Sc5GaAs6 (P4/mmm)
functional: r2SCAN meta-GGA
calculated density: 5.000 g/cc
mean nearest-neighbor separation: 2.718 Å
length of lattice vector a: 3.844 Å
unit-cell edge length c: 16.73 Å
average nearest-neighbor distance at the 6-coordinate As site: 2.741 Å

Sr3Ta2TiO9 (P-3m1), -0.8% strain applied along the [11-20] axis
functional: r2SCAN meta-GGA
length of lattice vector a: 5.646 Å
unit-cell edge length c: 6.944 Å
calculated density: 7.109 g/cc
mean nearest-neighbor separation: 2.148 Å
smallest first-neighbour distance of titanium: 1.990 Å
longest Ti–neighbour distance in the first coordination sphere: 1.999 Å